DFT results

crystal	case	functional	remark	mean strain-clamped static permittivity, electronic plus ionic	static dielectric constant perpendicular to the film plane at constant strain	mean optical dielectric constant	ε11^S (static, a = long axis)	strain-clamped static dielectric constant εbb	static k value along the polar c axis at fixed strain
polar orthorhombic (Pca21) HfO2 with In on 6.25% of the cation sites and compensating vacancies on 1.56% of the O sites	(111) film at -2% biaxial strain, one quasi-random Hf30In2O63 cell	r2SCAN	not checked against measurements	20.3	21.8	4.67	17.9	21.5	21.7